compound, system, method, remark, result
gas-phase reaction Ta(NEt)(OiPr)3 → Ta(NEt)(OH)(OiPr)2 + propene, -, PBE0-D3(BJ), not checked against measurements, "enthalpy of activation, ΔH‡, at T = 298 K for one step 247.9 kJ/mol; ΔS^‡ for one step at 298 K, 1 bar 11 J/(mol K)"
the gas-phase reaction GaMe2(NEt2) → GaMe2(NHEt) + C2H4, -, ωB97M(2)//PBE0-D3(BJ), not checked against measurements, "enthalpy of activation, ΔH‡, at T = 298 K for one step 284.6 kJ/mol"
gas-phase oxygen transfer Ir(acac) + N2O → IrO(acac) + N2, acac: acetylacetonate, r²SCAN-D4//ωB97X-D3(BJ), the same calculation in ωB97M-V missed its lab check on activation energies; strong spin-orbit coupling is left out, "enthalpy of activation at 298 K (triplet pathway, from separated reactants) -23.4 kJ/mol"
gas-phase reaction SnEt4 + NH3 → SnEt3(NH2) + C2H6, -, ωB97M(2)//PBE0-D3(BJ), not checked against measurements; the barrier from the reactants' complex may be much higher, "enthalpy of activation, ΔH‡, at T = 298 K for a single step, with separated reactants as the zero of enthalpy 175.2 kJ/mol"
the gas-phase reaction Al(CH2CHCH2)(N(CH3)2)2 → AlH(CH2CHCH2)(N(CH3)2) + CH3NCH2, -, RPBE//PBE0-D3(BJ), the same calculation in ωB97M-V missed its lab check on main-group barriers, ΔH‡ at 298 K for one step 150.6 kJ/mol
gas-phase reaction HMe-amd → CH3NCCH2 + CH3NH2, "HMe-amd: N,N'-dimethylacetamidine", r²SCAN+rVV10//PBE0-D3(BJ), the same calculation in ωB97M-V missed its lab check on main-group barriers, ΔH‡ at 298 K for one step 297.3 kJ/mol
gas-phase reaction P(NiPr2)3 → PH(NiPr2)2 + iPrN=CMe2, -, PBE0-D3(BJ), not checked against measurements, "enthalpy of activation, ΔH‡, at T = 298 K for one step 315.2 kJ/mol; ΔS^‡ for one step at 298 K, 1 bar 20 J/(mol K)"
gas-phase reaction Ge(iPr)Cl3 → GeHCl3 + propene, -, ωB97M(2)//PBE0-D3(BJ), not checked against measurements, "enthalpy of activation, ΔH‡, at T = 298 K for one step 367.6 kJ/mol"
gas-phase reaction CrCp2 + H2O → CrCp(OH) + CpH, -, ωB97M-V//PBE0-D3(BJ), "not checked against measurements; unsure, as CCSD(T) disagrees; a ground state's spin is unsure; the products need a change of spin; the barrier from the reactants' complex may be much higher", "enthalpy of activation, ΔH‡, at T = 298 K for a single step, with separated reactants as the zero of enthalpy 139.4 kJ/mol; one-step free-energy barrier at T = 298 K and p = 1 bar, measured from the isolated reactants 185 kJ/mol; one-step free-energy barrier at T = 500 K and p = 1 bar, measured from the isolated reactants 215 kJ/mol; one-step free-energy barrier at T = 700 K and p = 1 bar, measured from the isolated reactants 245 kJ/mol"
gas-phase reaction MoOF4 + Si(OH)(NH2)3 → MoO(OSi(NH2)3)F3 + HF, second reactant: a molecular model of a silanol on nitride; surface modeled: silicon nitride, PW6B95-D3(BJ)//ωB97X-D3(BJ), not checked against measurements, "Δ‡H at 298 K (singlet PES, referenced to separated reactants) -3.9 kJ/mol"
the gas-phase protolysis SnCl4 + HI → SnCl3I + HCl, -, r²SCAN-D4//ωB97X-D3(BJ), the same calculation in ωB97M-V missed its lab check on activation energies, "Δ‡H at 298 K (singlet PES, referenced to separated reactants) 49.9 kJ/mol"
the gas-phase abstraction NbF5 + H → NbF4 + HF, -, CCSD(T)//ωB97X-D3(BJ), "the same calculation in ωB97M-V missed its lab check on activation energies; its basis overbinds saddles with such heavy atoms, so the barrier is probably too low", 298 K activation enthalpy for the doublet channel measured from the separated-reactant asymptote 64.8 kJ/mol